Computed values

formula	system	method	remark	result
AbC BcA-stacked parallel HfS2-on-ZrS2 heterobilayer	atomic planes listed from the bottom, A/B/C for anions, layers strained to share one in-plane unit cell	optB86b-vdW	not checked against measurements	valence band maximum relative to the vacuum above -6.479 eV; conduction band minimum relative to the vacuum above -5.519 eV
single HfSe2 sheet on a polar monolayer In2S3 substrate of the α-In2Se3 structure type	1x1 on 1x1, misfit strain in the polar layer, its P away from HfSe2, 6-coordinate side at the interface	HSE06 on r²SCAN+rVV10 geometries	not checked against measurements	valence band maximum relative to the vacuum above (at Γ) -6.104 eV; share of the valence band maximum on layer 1 from the bottom 0.00 %; share of the valence band maximum on layer 2 from the bottom 100 %; conduction band minimum relative to the vacuum above (at Γ) -5.354 eV; share of the conduction band minimum on layer 1 from the bottom 97 %; share of the conduction band minimum on layer 2 from the bottom 3 %
6-layer stack of InSe in AbbA BccB AbbA BccB AbbA BccB stacking	site order: bottom to top, uppercase = anion	LDA	not checked against measurements	valence band maximum relative to the vacuum above -5.465 eV; conduction band minimum relative to the vacuum above -4.932 eV
AbA BcB CaC AbA BcB CaC AbA BcB-stacked 8-layer MoS2	site order: bottom to top, uppercase = anion	LDA	not checked against measurements	valence band maximum relative to the vacuum above -5.535 eV; conduction band minimum relative to the vacuum above -5.054 eV
a 5-layer stack of BN in Ab Ca Ab Ca Ac stacking	sites lettered from the bottom, anions in capitals	r²SCAN+rVV10	not checked against measurements	valence band maximum relative to the vacuum above (at 0.95 of the way from Γ to K) -6.095 eV; share of the valence band maximum on layer 1 from the bottom 0.00 %; share of the valence band maximum on layer 2 from the bottom 0.00 %; share of the valence band maximum on layer 3 from the bottom 1 %; share of the valence band maximum on layer 4 from the bottom 38 %; share of the valence band maximum on layer 5 from the bottom 62 %
parallel bilayer of MgCl2 on H-MoTe2 in AbA CaB stacking	atomic planes listed from the bottom, A/B/C for anions, layers strained to share one in-plane unit cell	LDA	not checked against measurements	valence band maximum relative to the vacuum above -4.994 eV; conduction band minimum relative to the vacuum above -3.823 eV
4L-MoSe2 in the AbA/BaB/AbA/BaB stacking configuration	site order: bottom to top, uppercase = anion	rev-vdW-DF2 with spin-orbit coupling	not checked against measurements	valence band maximum relative to the vacuum above (at Γ) -5.235 eV; share of the valence band maximum on layer 1 from the bottom 10 %; share of the valence band maximum on layer 2 from the bottom 40 %; share of the valence band maximum on layer 3 from the bottom 40 %; share of the valence band maximum on layer 4 from the bottom 10 %; conduction band minimum relative to the vacuum above (at 0.56 of the way from Γ to K) -4.316 eV
antiparallel bilayer of GaS in AbbA BaaB stacking	site order: bottom to top, uppercase = anion	optB86b-vdW	not checked against measurements	valence band maximum relative to the vacuum above -6.128 eV; conduction band minimum relative to the vacuum above -4.020 eV
SnS-structured monolayer SnTe	biaxial strain of +2%, optimized from a polar starting geometry	r2SCAN	not checked against measurements	valence band maximum relative to the vacuum above -4.573 eV; conduction band minimum relative to the vacuum above -3.395 eV
5-layer stack of WSe2 in AbA BcB CaC AbA CaC stacking	site order: bottom to top, uppercase = anion	r²SCAN+rVV10	not checked against measurements	valence band maximum relative to the vacuum above (at Γ) -5.059 eV; share of the valence band maximum on layer 1 from the bottom 1 %; share of the valence band maximum on layer 2 from the bottom 12 %; share of the valence band maximum on layer 3 from the bottom 35 %; share of the valence band maximum on layer 4 from the bottom 42 %; share of the valence band maximum on layer 5 from the bottom 10 %
monolayer GaSe-type AlTe on a polar monolayer of α-In2Se3	1×1 on 1×1 cells, the polar layer strained to fit, the polar layer's dipole towards GaSe-type AlTe, which lies on its fourfold side	rev-vdW-DF2	not checked against measurements	valence band maximum relative to the vacuum above -5.211 eV; conduction band minimum relative to the vacuum above -4.296 eV
Janus MoSSe homobilayer with atomic sequence S-Mo-Se-Se-Mo-S and stacking sequence AbA BcB from bottom to top	site order: bottom to top, uppercase = anion	rev-vdW-DF2	not checked against measurements	valence band maximum relative to the vacuum above -6.094 eV; conduction band minimum relative to the vacuum above -4.806 eV
an antiparallel bilayer of H-MoTe2 in AbA CbC stacking	sites lettered from the bottom, anions in capitals	rev-vdW-DF2 with spin-orbit coupling	not checked against measurements	valence band maximum relative to the vacuum above (at K) -4.957 eV; share of the valence band maximum on layer 1 from the bottom 50 %; share of the valence band maximum on layer 2 from the bottom 50 %; conduction band minimum relative to the vacuum above (at 0.60 of the way from Γ to K) -3.997 eV; share of the conduction band minimum on layer 1 from the bottom 50 %; share of the conduction band minimum on layer 2 from the bottom 50 %
a 4-layer stack of WS2 in AbA BcB CaC AbA stacking	sites lettered from the bottom, anions in capitals	HSE06 on r²SCAN+rVV10 geometries	not checked against measurements	valence band maximum relative to the vacuum above (at Γ) -5.618 eV; share of the valence band maximum on layer 1 from the bottom 6 %; share of the valence band maximum on layer 2 from the bottom 31 %; share of the valence band maximum on layer 3 from the bottom 47 %; share of the valence band maximum on layer 4 from the bottom 17 %; conduction band minimum relative to the vacuum above (at K) -3.947 eV
antiparallel bilayer HfS2 with AbC AcB stacking	biaxial strain of -4%, stacking sequence read from the bottom up, capital letters denote anions	LDA	not checked against measurements	valence band maximum relative to the vacuum above -5.884 eV; conduction band minimum relative to the vacuum above -5.651 eV
antiparallel bilayer HfSe2 with AbC AcB stacking	biaxial strain of +4%, stacking sequence read from the bottom up, capital letters denote anions	rev-vdW-DF2 with spin-orbit coupling	not checked against measurements	valence band maximum relative to the vacuum above (at Γ) -5.769 eV; share of the valence band maximum on layer 1 from the bottom 68 %; share of the valence band maximum on layer 2 from the bottom 32 %; conduction band minimum relative to the vacuum above (at M) -5.085 eV; share of the conduction band minimum on layer 1 from the bottom 23 %; share of the conduction band minimum on layer 2 from the bottom 77 %